Computed values

* α-cristobalite SiO2(101) with a surface NH2 density of 4.9 nm⁻², Hf atom (in C9H24HfN3; bonded to 3 N, and to 2 N of the surface) of the adsorbed product of the step N-H* + Hf(NEtMe)4 → N-Hf(NEtMe)3* + HNEtMe, at a coverage of 0.61/nm²: r2SCAN+rVV10 (remark: one of several forms of this termination; the surface is metastable, as it has a lower form; the product may have lower forms) Hf-N bond length (min) 2.04 Å, longest Hf–N bond length 2.08 Å, shortest Hf(adsorbate)–N(surface) bond length 2.11 Å, longest adsorbate–surface Hf–N bond 2.62 Å, z − z(top heavy atom of the adsorbate-free surface) 1.5 Å